Computed values

We ran r²SCAN on AlZr4N2 (Cmcm, no. 63) and found that its ΔHf is -1.29 eV per atom.